Formula	Symmetry	Case	Theory	Result
Ag3Au3In5Sn	P3m1	-	PET-OMat-S (machine-learned potential)	G_VRH 15.88 GPa; aggregate Young's modulus Y (VRH) 43.63 GPa; c11 74.59 GPa; c12 47.13 GPa; c13 46.44 GPa; c33 89.92 GPa
Fe2Pd8Ga	C2/m	-	PET-OMat-S (machine-learned potential)	G_VRH 57.63 GPa; aggregate Young's modulus Y (VRH) 121.1 GPa; Poisson's ratio (Voigt–Reuss–Hill average) 0.051; polycrystalline longitudinal sound velocity 3.340 km/s; shear sound speed (polycrystalline) 2.298 km/s; elastic-constant Debye temperature T_D 306.9 K
Al4La2MgZn3	P-4m2	-	PET-OMAD-S (machine-learned potential)	G_VRH 35.00 GPa; aggregate Young's modulus Y (VRH) 89.06 GPa; c11 97.06 GPa; c12 48.17 GPa; c13 48.64 GPa; c33 101.8 GPa
NaNbS2	P-6m2	-	DFT-PBEsol	G_VRH 46.88 GPa; aggregate Young's modulus Y (VRH) 118.2 GPa; c11 171.2 GPa; c12 50.78 GPa; c13 37.05 GPa
Ag3FO4S	P-43m	-	SevenNet-0 (machine-learned potential)	G_VRH 2.25 GPa; aggregate Young's modulus Y (VRH) 6.67 GPa; c11 53.72 GPa; c12 52.83 GPa; c44 5.57 GPa; Poisson's ratio (Voigt–Reuss–Hill average) 0.479
Sn2Ge5S7	R-3m	-	PET-OMAD-S (machine-learned potential)	G_VRH 33.17 GPa; aggregate Young's modulus Y (VRH) 85.49 GPa; c11 108.1 GPa; c12 32.95 GPa; c13 57.53 GPa; c33 96.65 GPa
Pb3SnTe4	Cmmm	-	DFT-PBEsol	G_VRH 28.29 GPa; aggregate Young's modulus Y (VRH) 70.27 GPa; Poisson's ratio (Voigt–Reuss–Hill average) 0.242; polycrystalline longitudinal sound velocity 3.244 km/s; shear sound speed (polycrystalline) 1.893 km/s
N3WY	R3c	-	PET-OMat-S (machine-learned potential)	G_VRH 50.12 GPa; aggregate Young's modulus Y (VRH) 136.9 GPa; c11 360.0 GPa; c12 164.7 GPa; c13 91.99 GPa; c33 203.8 GPa
Ag2HgSeSiTe3	Cm	-	MACE-MPA-0+D3(BJ) (machine-learned potential)	G_VRH 9.78 GPa; aggregate Young's modulus Y (VRH) 27.23 GPa; Poisson's ratio (Voigt–Reuss–Hill average) 0.392; polycrystalline longitudinal sound velocity 2.946 km/s; shear sound speed (polycrystalline) 1.240 km/s; elastic-constant Debye temperature T_D 135.0 K
AsW	P4/nmm	-	MACE-MPA-0 (machine-learned potential)	G_VRH 117.6 GPa; aggregate Young's modulus Y (VRH) 300.2 GPa; c11 323.1 GPa; c12 163.9 GPa; c13 174.9 GPa; c33 337.9 GPa
Al4CoCuRu2	Amm2	-	PET-OMat-S (machine-learned potential)	G_VRH 99.06 GPa; aggregate Young's modulus Y (VRH) 248.5 GPa; Poisson's ratio (Voigt–Reuss–Hill average) 0.254; polycrystalline longitudinal sound velocity 6.601 km/s; shear sound speed (polycrystalline) 3.789 km/s; elastic-constant Debye temperature T_D 532.8 K
Al3Sc5	P4/mmm	-	MACE-MPA-0 (machine-learned potential)	G_VRH 40.04 GPa; aggregate Young's modulus Y (VRH) 99.81 GPa; c11 105.9 GPa; c12 18.30 GPa; c13 65.06 GPa; c33 115.8 GPa
AuCrFe2N	P4/mmm	-	PET-OMat-S (machine-learned potential)	G_VRH 72.31 GPa; aggregate Young's modulus Y (VRH) 165.6 GPa; c11 174.9 GPa; c12 15.38 GPa; c13 28.30 GPa; c33 211.1 GPa
Hg2MgSSe2	Cmc21	-	PET-MAD-S 1.6 (machine-learned potential)	G_VRH 14.12 GPa; aggregate Young's modulus Y (VRH) 38.68 GPa; Poisson's ratio (Voigt–Reuss–Hill average) 0.369; polycrystalline longitudinal sound velocity 3.306 km/s; shear sound speed (polycrystalline) 1.504 km/s; elastic-constant Debye temperature T_D 167.7 K
IrKSe2	R-3m	-	MACE-MPA-0 (machine-learned potential)	G_VRH 30.55 GPa; aggregate Young's modulus Y (VRH) 78.67 GPa; c11 132.1 GPa; c12 45.40 GPa; c13 33.83 GPa; c33 82.53 GPa
AlH6La	R-3m	-	DFT (r2SCAN)	G_VRH 27.63 GPa; aggregate Young's modulus Y (VRH) 72.07 GPa; c11 153.3 GPa; c12 28.81 GPa; c13 27.52 GPa; c33 93.05 GPa
Cd6ZnS2Se5	R3m	-	Stillinger-Weber (force field)	G_VRH 33.16 GPa; aggregate Young's modulus Y (VRH) 83.45 GPa; c11 107.9 GPa; c12 36.31 GPa; c13 31.33 GPa; c33 104.4 GPa
Pd2TeSe6	P-31m	-	hybrid DFT (HSE06)	G_VRH 19.51 GPa; aggregate Young's modulus Y (VRH) 51.05 GPa; c11 118.0 GPa; c12 45.85 GPa; c13 41.28 GPa; c33 32.72 GPa
Ga7PAs4Sb2	R3m	-	PET-MAD-S 1.6 (machine-learned potential)	G_VRH 37.88 GPa; aggregate Young's modulus Y (VRH) 93.98 GPa; c11 115.5 GPa; c12 34.97 GPa; c13 28.51 GPa; c33 128.2 GPa
CGa2Sc4	I4/mmm	on the lattice of Y4CGa2	DFT (r2SCAN)	G_VRH 18.12 GPa; aggregate Young's modulus Y (VRH) 36.59 GPa; c11 75.36 GPa; c12 -16.24 GPa; c13 2.07 GPa; c33 12.17 GPa
C2H16Ga9N	P21	-	r²SCAN+D3(BJ)	G_VRH 3.93 GPa; aggregate Young's modulus Y (VRH) 10.11 GPa; Poisson's ratio (Voigt–Reuss–Hill average) 0.287
La5O12Sn2	C2/m	-	SevenNet-0 (machine-learned potential)	G_VRH 44.15 GPa; aggregate Young's modulus Y (VRH) 118.2 GPa; Poisson's ratio (Voigt–Reuss–Hill average) 0.339; polycrystalline longitudinal sound velocity 5.456 km/s; shear sound speed (polycrystalline) 2.694 km/s; elastic-constant Debye temperature T_D 356.2 K
Br2PSbSr4	P21/m	-	PET-OMat-S (machine-learned potential)	G_VRH 12.31 GPa; aggregate Young's modulus Y (VRH) 31.22 GPa; Poisson's ratio (Voigt–Reuss–Hill average) 0.268; polycrystalline longitudinal sound velocity 3.166 km/s; shear sound speed (polycrystalline) 1.783 km/s; elastic-constant Debye temperature T_D 179.6 K
Cl3LiSn	P1	-	MACE-MPA-0 (machine-learned potential)	G_VRH 4.74 GPa; aggregate Young's modulus Y (VRH) 12.25 GPa; Poisson's ratio (Voigt–Reuss–Hill average) 0.293; polycrystalline longitudinal sound velocity 2.512 km/s; shear sound speed (polycrystalline) 1.359 km/s; elastic-constant Debye temperature T_D 145.3 K